Computed values

| Formula | System | Functional | Al-N Wiberg bond order (bond to the leaving group) | Intrinsic atomic orbital charge on the central Al [e] | Intrinsic atomic orbital charge on the leaving N [e] |
|---|---|---|---|---|---|
| second saddle point on the path by which F⁻ cleaves the Al–N bond of the AlN model compound Al(OH)F(H₂O)-NHAl(OH)₂(H₂O) in water | 3 further explicit waters, etchant at 1 mol/L, a path on which the metal first binds the new group; at this point: Al-N breaks | ωB97M-V/SMD//B3LYP-D4 | 0.12 | 1.56 | -1.08 |
| second saddle point on the path by which F⁻ cleaves the Al–N bond of the AlN model compound AlCl₂(H₂O)-NHAl(OH)₂(H₂O) in water | 3 further explicit waters, etchant at 1 mol/L, a path on which the metal first binds the new group; at this point: Al-N breaks | ωB97M-V/SMD//B3LYP-D4 | 0.09 | 1.26 | -1.08 |